We ran HSE06 on r2SCAN geometries on an O atom (bonded to 1 In and 2 Ga; 2.39 Å from the defect) at an O vacancy holding one H (charge -1; as H on metal; the missing O was bonded to 2 In and 2 Ga; nearest metals In at 1.6 Å, In at 2.0 Å, Ga at 2.2 Å, Ga at 3.0 Å and Ga at 3.3 Å) in amorphous oxide of In and Ga in the atomic ratio 2:1 (remark: such values missed their lab check; a learned potential made the glass; it may ionize in a larger cell; metals trap two of the electrons, and in HSE06 such forms are almost never as stable as charge +1; includes a lasting rearrangement of the glass) and found that its ¹⁷O quadrupole coupling C_Q (eQV_zz/h) is 5.86 MHz.
We ran HSE06 on r2SCAN geometries on an O atom (neighbours Ga at 1.85 Å (which has 4 O), Ga at 1.90 Å (3 O), In at 2.16 Å (5 O), Zn at 2.40 Å (5 O); 3.81 Å from the defect) at an O vacancy holding one H (charge 0; as H on metal; the missing O was bonded to 2 Ga and 1 Zn; nearest metals Ga at 2.0 Å, Zn at 2.0 Å, Ga at 2.1 Å, Ga at 3.4 Å and Zn at 3.9 Å) in amorphous mixed oxide of indium, gallium and zinc in the atomic proportions 1:3:2 (remark: not checked against measurements; a learned potential made the glass; this form is never the stable one in HSE06) and found that its ¹⁷O a_iso is -60.6 MHz, its smallest-magnitude principal value of the ¹⁷O hyperfine tensor is -50.6 MHz, its intermediate-magnitude principal component of the oxygen-17 hyperfine interaction is -51.2 MHz and its largest-magnitude principal value of the ¹⁷O hyperfine tensor is -79.9 MHz.
We ran PBEsol on antipolar orthorhombic (Pbca) HfO2 with Sr on 6.25% of the cation sites and compensating vacancies on 3.12% of the O sites (clamped to the polar phase's (001) plane at +2% biaxial strain, in its own lowest orientation, one quasi-random Hf30Sr2O62 cell) (remark: not checked against measurements) and found that its energy difference from the polar Pca2_1 film, E − E_film(Pca2_1) is -29.4 meV per formula unit.
We ran r2SCAN with HSE06 band edges on bismuth on the aluminum site in GaAl₇N₈ (Cm) (ordered alloy, Wyckoff position 4b coordinated by 4 N atoms at 1.89 Å on average, in the growth limit that minimizes the defect formation energy, with Bi and Al chemical potentials of 0 and -2.23 eV referenced to the pure elements) (remark: the defect may not keep this charge in a larger cell; an unsure finite-size correction; not checked against measurements) and found that its charge-state -4 formation energy (E_F at the VB maximum) is 26.84 eV.
When H₂_ads → 2 H_ads on Ir(111) (preadsorbed Cp, 2.5 nm⁻²) (1.61 nm² of surface per periodic cell) is calculated with rev-vdW-DF2 (remark: not checked against measurements), the reaction energy for separately adsorbed reactants and products is -0.82 eV.
We ran r2SCAN ΔSCF on r2SCAN+rVV10 geometries on a W atom (in C12H30N4W; bonded to 4 N, and to 2 O of the surface) of reacted W(NtBu)2(NMe2)2 (turned into C12H31N4OW (with OH from the slab, on Hf and O)) on monoclinic HfO₂(1̄11) hydroxylated to 2.3 bridged and 2.3 terminal OH groups/nm² (surface coverage 0.57 nm⁻²) (remark: its lab check passed, but had no case like this; its calibration, in a metal, may not carry over; other products may be lower; less sure for a transition metal in a compound) and found that its W 4f7/2 binding energy (referenced to the vacuum level of the adsorbate-free surface, calibrated to one measured line) is 38.53 eV.
We ran r2SCAN-D4//ωB97X-D3(BJ) on the gas-phase dissociative electron attachment e⁻ + YCp2Br → YCp2 + Br⁻ (remark: not checked against measurements) and found that its 0 K thermochemical threshold energy is 1.59 eV.
We ran HSE06-D3(BJ)//r2SCAN+rVV10 with a CCSD(T) cluster correction on the etch step (*O)SiF(CH3)2 + HF(g) → *OH + SiF2(CH3)2(g) (HF breaking the last Si-O back bond) on α-cristobalite SiO₂(101) surface with 4.9 single silanols/nm² (computational cell spanning 1.63 nm² in the surface plane) (remark: r2SCAN+rVV10 missed its lab check on barriers) and found that its activation energy from the adsorbed state is 1.42 eV, its barrier height relative to the separated reactants is 0.80 eV and its reverse activation energy relative to the adsorbed products is 1.23 eV.
When the reaction Si-N + H2 → Si-H + H-N of one molecule with one Si-N bond in amorphous Si₄₆N₃₂C₂₆H₂₈ (SiCN:H, [H] = 21 at.%) (min. found across such bonds) is calculated with r2SCAN on r2SCAN+rVV10 geometries (remark: barely checked against measurements; the glass is a bond-switching model; this glass's gap and easiest reactions may be those of defects; probably about 0.2 eV too low, to judge by coupled cluster on molecules), the transition-state energy relative to the gas-phase molecule and pristine glass is 1.24 eV.
We ran HSE06 on r2SCAN geometries on a Ga atom (bonded to 4 O; to 5 O without the defect; 3.56 Å from the defect) at interstitial H (charge +1; as a hydroxyl; nearest metals Ga at 2.4 Å, Zn at 2.5 Å, Ga at 3.2 Å, Ga at 3.3 Å and In at 3.4 Å) in InGaZnO₄ quenched into the amorphous state at 270 K ps⁻¹ (remark: such values missed their lab check; a learned potential made the glass) and found that its C_Q(⁷¹Ga) is 21.9 MHz.
We ran r2SCAN on brittle cleavage along a (0001) sheet of Se solutes occupying Ru lattice sites in Ru (P6₃/mmc) (Se areal density 3.95 nm⁻², i.e. 1 per 4 in-plane primitive cells, uncharged cell, interlayer spacing 2.13 Å at the cut) and found that its traction at a rigid opening displacement of 2.2 Å is 5.77 GPa.
When the nitrogen–vacancy complex (N_C–V_C) in 4H-SiC (hexagonal and quasi-cubic C sites, net spin 0 μB at charge +1 and 1 μB at charge 0, metastable configuration at charge +1) is calculated with HSE06, the trap level E_t − E_v (+/0) is 1.68 eV and the trap depth E_c − E_t (+/0) is 1.46 eV.
We ran r2SCAN on Zr segregated at the Σ3 (111)[11̄0] symmetric tilt grain boundary in fcc Rh (solute concentration at the boundary of 1 atom/0.75 nm²) (remark: not checked against measurements; the host has moments that may be an artifact) and found that its energy change on moving the solute from a substitutional site in bulk Rh to its most stable site on either fracture surface is -0.41 eV.
When Ni(PF₃)₃ surface species on a NiAl(100) slab with aluminum termination is calculated with optB88-vdW//rev-vdW-DF2 (remark: the same calculation in rev-vdW-DF2 missed its lab check; some starts fell apart, so it may be short-lived), the energy of formation from Ni(s), HF(g), PH₃(g) and H₂(g) is -7.89 eV.
When an ordered monolayer of the amine C12H27N (R-NH2 → RNH2*, R = dodecyl) on adsorbate-free rutile-type TiO₂(110) (3.49 × 10¹⁴ molecules/cm², 2 per cell) is calculated with rev-vdW-DF2 (remark: this kind of calculation missed its lab check; sensitive to the slab's thickness; such changes were mostly too negative), the work function shift relative to the uncoated surface, from the vacuum potential step in the absence of band bending is -2.14 eV.
We ran RPBE on a single Au adatom on Re(0001) (remark: the same calculation in r2SCAN+rVV10 missed its lab check on barriers) and found that its ΔE_hop, easy direction is 0.180 eV.
We ran HSE06 on r2SCAN geometries on an O atom (bonded to 1 In and 2 Ga; 3.05 Å from the defect) at an O vacancy holding one H (charge -1; as H on metal; the missing O was bonded to 1 In and 2 Ga; nearest metals Ga at 1.3 Å, Ga at 2.0 Å, In at 2.2 Å, Ga at 3.5 Å and Ga at 3.6 Å) in amorphous oxide of In and Ga in the atomic ratio 1:5 (remark: such values missed their lab check; a learned potential made the glass; metals trap two of the electrons, and in HSE06 such forms are almost never as stable as charge +1; the sign means little, as η is near 1) and found that its ¹⁷O quadrupole coupling C_Q (eQV_zz/h) is 5.57 MHz.
When rutile TiO₂ with 2 Al_Ti and 1 V_O per 8-f.u. cell (epitaxial (110) film at 50% of the coherent strain on IrO₂, lowest in energy of the configurations tested, space group Cm, referred to ideal rutile axes, a ≤ b) is calculated with r2SCAN+rVV10 (remark: not checked against measurements; the film keeps a shear from its dopants' order), the unit-cell dimension a is 4.491 Å, the unit-cell edge length b is 4.491 Å and the c lattice parameter is 3.058 Å.
We ran LAK on r2SCAN geometries on an In atom (bonded to 5 O at 2.04 to 2.33 Å) in amorphous mixed oxide of indium, gallium and zinc in the atomic proportions 3:2:1 (quenched structure 8, no defects) (remark: such values missed their lab check, which had only other elements; a learned potential made the glass) and found that its nuclear quadrupole interaction constant C_Q(¹¹⁵In) is -324 MHz.
We ran r2SCAN+rVV10 on a gain peak (mostly the antisymmetric C-H stretch of CH3 bonded to N; the lower in wavenumber of 2 such) in the infrared difference spectrum (after less before, reacting groups only, field normal to the surface, 20 cm-1 line width) of the step Hf(NMe2)4 → Hf(NMe2)3* + NMe2* on p(2×2) asymmetric-dimer phase of bare Ge(100) (cell covering 1.3 square nanometres) (remark: not checked against measurements; the product may have lower forms) and found that its gain in integrated IR intensity per cell, taken as that of one line of matching height is 13 km/mol.
We ran LAK with a full core hole on r2SCAN geometries on an O atom (of a hydroxyl; neighbours Ga at 2.00 Å (which has 5 O), Zn at 2.04 Å (4 O), In at 2.35 Å (6 O); H at 0.974 Å; 0.97 Å from the defect) at interstitial H (charge +1; as a hydroxyl; nearest metals Ga at 2.4 Å, In at 2.5 Å, Zn at 2.6 Å, Zn at 2.7 Å and In at 3.2 Å) in amorphous mixed oxide of indium, gallium and zinc in the atomic proportions 2:1:3 (spectral broadening 1 eV, measured ZnO peak used as the energy calibration standard) (remark: such values missed their lab check; a learned potential made the glass; includes a lasting rearrangement of the glass) and found that its O K-edge absorption onset at a cross section of 0.25 Mb is 533.52 eV, its center of mass of the O K-edge XAS spectrum between 528 and 548 eV is 539.62 eV, its O K-edge NEXAFS peak position (1st of 3) is 535.8 eV, its energy of the 2nd of 3 peaks in the O K-edge XANES is 539.2 eV and its hν at O K-edge XAS peak 3 of 3 is 541.2 eV.
We ran r2SCAN on a Ga atom (bonded to 4 O; 3.20 Å from the defect) at an O vacancy holding one H (charge +1; as H on metal; the missing O was bonded to 1 In and 2 Ga; nearest metals Ga at 1.8 Å, Ga at 1.9 Å, In at 2.4 Å, Ga at 3.2 Å and Ga at 3.5 Å) in amorphous mixed oxide of indium, gallium and zinc in the atomic proportions 1:4:1 (remark: such values missed their lab check; a learned potential made the glass) and found that its C_Q(⁷¹Ga) is -13.8 MHz and its asymmetry parameter η of the electric field gradient tensor is 0.41.
When the reaction Ni(iPr-amd)2* + H* → Ni(iPr-amd)* + HiPr-amd* on Si-terminated NiSi2(111) (HiPr-amd: N,N'-diisopropylacetamidine, iPr-amd: N,N'-diisopropylacetamidinate) is calculated with harmonic transition-state theory on rev-vdW-DF2 (remark: this method missed its lab check on barriers; the path may rise further; only an estimate, as no saddle converged), the log10 of the forward reaction rate per site in s⁻¹ at unit coverages and 200 °C is -5.8, the log10 of the forward reaction rate per site in s⁻¹ at unit coverages and 300 °C is -2.6, the log10 of the forward reaction rate per site in s⁻¹ at unit coverages and 400 °C is -0.3 and the 300 °C reverse rate constant per site at unit coverages, log10(k/s⁻¹) is -17.2.
When TiAl (P4/mmm) (L10 structure, in uniaxial strain normal to (100), lateral lattice held) is calculated with PBEsol, the true tensile stress σ at ε = 18% is 22.0 GPa.
When a Si atom (bonded to 2 O at 1.65 to 1.66 Å, 1 C at 2.07 Å and 1 Si at 2.46 Å; 1.4 Å from the defect's centre; 1.5 Å into the amorphous SiO2 from the interface at the C face (000-1) of 4H-SiC) at an O vacancy (charge 0; 2.3 Å into the amorphous SiO2 from the interface at the C face (000-1) of 4H-SiC) in a stack of nitrided SiO₂ layer on the basal faces of 4H-SiC is calculated with HSE06 (remark: one small model of the interface), the q_IAO(Si) in the ground state is 1.15 e.
We ran DD-PBE0 on HSE06 geometries on the gallium–lithium complex (Ga_Al–Li_Al) in wurtzite AlN (charge 0, spin 1, about Cs symmetry, nucleus: Al with 4 N at 1.86 to 1.89 Å, 1.89 Å from the atom with the most spin, mean of 2 alike) (remark: the isotropic part lacks core polarization) and found that its ²⁷Al Fermi contact coupling A_iso is -14.0 MHz and its b(²⁷Al) = (A_∥ − A_iso)/2 is 0.62 MHz.
When Hg on C's site in C (Fd-3m) (charge +1, spin 3/2, about Td symmetry, nucleus: C with 4 C at 1.52 to 1.55 Å, 2.27 Å from the atom with the most spin, mean of 12 alike) is calculated with HSE06, the ¹³C hyperfine tensor eigenvalue with the smallest absolute value is 8.80 MHz, the principal ¹³C hyperfine coupling constant of intermediate magnitude is 8.86 MHz, the principal ¹³C hyperfine coupling constant of largest magnitude is 14.0 MHz and the core contribution to A_iso(¹³C) is -1.51 MHz.
We ran r2SCAN+rVV10 on the short-circuited TiN(111)/Pca2_1-Hf₀.₅Zr₀.₅O₂(001)/TiN(111) heterostructure with each electrode terminated by its Ti plane (8 cation planes thick, ordered alloy, rock-salt TiN strained to fit the film, abrupt single-domain model, polarization counted from cubic fluorite, with Mo in place of the metal of the electrode's first plane at its top interface) (remark: not checked against measurements; such voltages were far off in lab checks, mostly with the wrong sign) and found that its built-in potential V_bi (n-type Schottky barrier at the top electrode minus that at the bottom, at D = 0) is 0.97 V.
When one N2 molecule in vitreous As₂Se₃ (most favorable site in one cell, center to nearest glass atom 2.8 Å before insertion, shortest contact after insertion 3.12 Å for N–As, no thermal motion) is calculated with r2SCAN+rVV10 (remark: a learned potential made the glass), the harmonic wavenumber ν̃ of the highest-frequency guest mode in a rigid glass matrix is 2460 cm⁻¹, the harmonic wavenumber ν̃ of the 2nd highest guest mode in a rigid glass matrix is 140 cm⁻¹, the guest harm. vib. freq. (3rd highest, glass fixed) is 120 cm⁻¹, the harmonic wavenumber ν̃ of the 4th highest guest mode in a rigid glass matrix is 90 cm⁻¹, the harmonic wavenumber ν̃ of the 5th highest guest mode in a rigid glass matrix is 80 cm⁻¹ and the harmonic wavenumber ν̃ of the 6th highest guest mode in a rigid glass matrix is 60 cm⁻¹.
We ran TASK on r2SCAN+rVV10 geometries on HfS₂(P-3m1):Ta_Hf 4.17%, 6.2×10²⁰ cm⁻³ (bulk, supercell with neutral dopants, fixed undoped r2SCAN+rVV10 lattice, Wyckoff site symmetry -3m, spin-orbit coupling omitted) (remark: not checked against measurements; another form is close in energy, and other methods may prefer it) and found that its calculated ⟨E⟩ − E_v of the majority-spin impurity band in the bandgap is 1.44 eV, its calculated lower edge of the spin-up (majority) impurity band in the bandgap relative to E_V is 1.35 eV, its calculated top of the spin-up (majority) in-gap impurity band, referenced to the valence band top is 1.48 eV, its degree of filling of the spin-majority impurity band in the forbidden gap is 100 %, its fraction of the majority-spin in-gap impurity band localized on Ta is 53 % and its proportion of the impurity-induced majority-spin gap states on the tantalum atom's nearest neighbours is 15 %.
We ran r2SCAN on an O atom (bonded to 2 Ga and 1 Zn; 3.08 Å from the defect) at an O vacancy (charge +2; the missing O was bonded to 2 Ga and 1 Zn; nearest metals Ga at 2.3 Å, Ga at 2.5 Å, Ga at 2.6 Å, Zn at 3.1 Å and Ga at 3.4 Å) in amorphous oxide of Ga and Zn in the atomic ratio 2:1 (remark: such values missed their lab check; a learned potential made the glass) and found that its ¹⁷O quadrupole coupling C_Q (eQV_zz/h) is -6.03 MHz and its asymmetry parameter η of the electric field gradient tensor is 0.70.
We ran r2SCAN+rVV10 on the band of the wag of NH2 bonded to Ga and Hf (one mode per cell) at the reacting site after the step N-H* + HfCl4 → N-HfCl3* + HCl on (101̄0) surface of GaN with one NH₂ group bonded to each outermost gallium and one hydrogen atom to each outermost nitrogen (cell covering 1.0 square nanometres) (remark: the product may have lower forms) and found that its harmonic frequency is 905 cm⁻¹.